Calculated properties

Si2N2O (space group Cmc21), Ti on Si's site, charge -2, spin 1, about C1 symmetry, nucleus: Si with 1 O at 1.64 Å and 3 N at 1.64 to 1.75 Å, 3.01 Å from the atom with the most spin / r2SCAN on HSE06 geometries (remark: this charge is never the stable one; the ground state is unsure) / Voronoi spin population of the atom: 0.013 electrons
baddeleyite-type HfO<sub>2</sub>, nitrogen–hydrogen defect pair (N<sub>O</sub>–H<sub>i</sub>), charge +1, spin 1/2, on the O site with 3 Hf at a mean 2.08 Å, about C1 symmetry, nucleus: Hf with 6 O at 2.05 to 2.24 Å and 1 N at 2.17 Å, 2.17 Å from the atom with the most spin / hybrid DFT (HSE06) (remark: this charge is never the stable one) / Voronoi spin population of the atom: -0.010 electrons / PAW-sphere s spin population of the atom: -0.001 electrons / d-projected spin magnetization within the atom's PAW sphere: -0.010 electrons
Si, technetium interstitial (Tc<sub>i</sub>), charge -1, spin 1, about Td symmetry, nucleus: Si with 4 Si at 2.36 Å, 6.08 Å from the atom with the most spin, mean of 24 alike / PBEsol on HSE06 geometries (remark: sensitive to the k-mesh) / Voronoi spin population of the atom: 0.007 electrons
quartz (SiO<sub>2</sub>) (space group P3<sub>2</sub>21), gold dopant on a silicon site (AuSi), charge +1, spin 1, about C1 symmetry, nucleus: Si with 4 O at 1.60 to 1.67 Å, 3.2 Å from the atom with the most spin, mean of 2 alike / DD-PBE0 on HSE06 geometries / Voronoi spin population of the atom: -0.007 electrons
diamond (C), substitutional chlorine dopant (ClC), charge 0, spin 3/2, about C2v symmetry, nucleus: C with 4 C at 1.52 to 1.55 Å, 4.58 Å from the atom with the most spin, mean of 2 alike / r2SCAN on HSE06 geometries (remark: the ground state is unsure) / Voronoi spin population of the atom: 0.026 electrons
4H-SiC (space group P63mc), F on C's site next to a vacancy of C, 4H polytype, charge 0, spin 1/2, on the quasi-cubic site of C and the quasi-cubic site of C, about C1 symmetry, nucleus: F with 2 Si at 1.80 to 1.86 Å, part of the defect, 2.57 Å from the atom with the most spin / PBEsol on HSE06 geometries / Voronoi spin population of the atom: 0.091 electrons
zinc blende SiGe, phosphorus–vacancy defect pair (PSi–VSi), an ordered alloy, charge 0, spin 1/2, about C1 symmetry, nucleus: Ge with 3 Si at 2.40 to 2.41 Å, with the most spin / DD-PBE0 on HSE06 geometries (remark: the ground state is unsure) / Voronoi spin population of the atom: 0.343 electrons
A-type La<sub>2</sub>O<sub>3</sub>, oxygen divacancy (VO–VO), charge -3, spin 3/2, on the O site with 4 La at a mean 2.39 Å and the O site with 4 La at a mean 2.39 Å, about C2h symmetry, nucleus: O with 4 La at 2.34 to 2.44 Å, 4.65 Å from the atom with the most spin, mean of 4 alike / r2SCAN on HSE06 geometries (remark: the ground state is unsure) / Voronoi spin population of the atom: 0.029 electrons